Calculated properties

According to DFT (r2SCAN), Fe4Ir15Pd (P4/mmm) has an E_f of 0.0 eV/atom. According to DFT (r2SCAN), monoclinic Cr5CsSe8 (No. 12) has an E_f of -1.0 eV/atom. At the DFT (r2SCAN) level, hexagonal Sn3Rh2NiLa3 (No. 189) shows an E_f of -0.8 eV/atom. At the DFT (r2SCAN) level, rhombohedral Y2Ba9Si6O24 (No. 148) shows an E_f of -3.3 eV/atom. According to DFT (r2SCAN), Fr2NaEuF6 (Fm-3m) has an E_f of -3.3 eV/atom. At the DFT (r2SCAN) level, tetragonal Ga3Ir4Mn (No. 139) shows an E_f of -0.5 eV/atom. At the DFT (r2SCAN) level, rhombohedral SnGa12Zn6 (No. 166) shows an E_f of 0.1 eV/atom. According to DFT (r2SCAN), cubic Rh4Ba3Ge4 (No. 217) has an E_f of -0.7 eV/atom.